Simulation summary

crystal, case, method, remark, "free surface segregation energy E_seg (bulk Rh substitutional reference, most stable site on either fracture surface, exothermic negative) [eV]"
Nb at the Σ5 (310)[001] symmetric tilt grain boundary in fcc Rh, one solute atom per 0.91 nm², r2SCAN meta-GGA, not checked against measurements, -0.37